At the DFT-PBEsol level, a single Nb adatom on Ru(0001) (remark: the same calculation in r2SCAN+rVV10 missed its lab check on metal adatoms) shows an Eb of the adatom relative to the free atom (negative = bound) of -7.657 eV.

According to ωB97X-D3(BJ), the gas-phase reaction SiH₂Cl₂ + HN(CH₃)₂ → SiHCl₂N(CH₃)₂ + H₂ has a ΔS‡(298 K, 1 bar) relative to separated reactants on the singlet surface of -169.8 J/(mol K) and a zero-point energy of the singlet transition state relative to the separated reactants of -7.0 kJ mol⁻¹.

At the DFT-HSE06 level, Al-site Mg (Mg_Al) in theta-Al₂O₃ (lowest-energy structure taken separately for each charge) (remark: the supercell may bias an open shell's anisotropy; not checked against measurements) shows a lowest principal elastic dipole moment at charge 0 (positive sign: defect expands the lattice) of 5.0 eV, a median of the three elastic dipole tensor eigenvalues for the defect with charge 0 (positive when the crystal tends to expand) of 9.1 eV and an elastic dipole tensor, max. principal value (q = 0, > 0 for expansion) of 9.4 eV.

At the DFT-r2SCAN level, the Sn-Si pair (Sn_Hf–Si_Hf) in monoclinic HfO₂ (C1 geometry, q = +1) shows a mean Si–O distance (defect Si to 4 O neighbours) of 1.659 Å and a net spin magnetic moment of 1 μ_B.

According to LAK on r²SCAN geometries, an O atom (bonded to 1 In and 3 Zn; 4.00 Å from the defect) at interstitial H (charge +1; as a hydroxyl; nearest metals Zn at 2.5 Å, Zn at 2.5 Å, Zn at 2.6 Å, Zn at 2.7 Å and Ga at 3.2 Å) in amorphous phase of In-Ga-Zn-O with 1:1:4 cation stoichiometry (remark: such values missed their lab check; a learned potential made the glass) has a C_Q (e²qQ/h) of ¹⁷O of -2.59 MHz.

At the transition-state theory on ωB97M-V//PBE0-D3(BJ) level, the gas-phase reaction RuCpEt(CO)2 + NH3 → RuCp(NH2)(CO)2 + C2H6 (remark: not checked against measurements; the barrier from the reactants' complex may be much higher) shows a log10 of the reaction frequency per molecule (s⁻¹) in 100 Pa of co-reactant at 200 °C of -25.6, a log10 of the reaction frequency per molecule (s⁻¹) in 100 Pa of co-reactant at 300 °C of -20.6 and a log10 of the reaction frequency per molecule (s⁻¹) in 100 Pa of co-reactant at 400 °C of -17.1.

At the DFT-r2SCAN level, a Ga atom (bonded to 4 O; 3.27 Å from the defect) at an O vacancy holding one H (charge +1; as H on metal; the missing O was bonded to 2 Ga and 1 Zn; nearest metals Ga at 2.0 Å, Ga at 2.0 Å, Zn at 2.9 Å, Ga at 3.2 Å and Ga at 3.3 Å) in amorphous phase of In-Ga-Zn-O with 1:3:2 cation stoichiometry (remark: such values missed their lab check; a learned potential made the glass; the sign means little, as η is near 1) shows a nuclear quadrupole coupling constant C_Q of ⁷¹Ga of -7.3 MHz and a η (EFG) of 0.99.

According to HSE06 on r²SCAN geometries, gallium interstitial in amorphous Si₂N₂O (most stable site in each amorphous cell, cell-averaged) (remark: not checked against measurements; a learned potential made the glass; the guest binds to a flaw of the glass in some cells) has a (+1/+3) transition level above the valence band of 0.55 eV.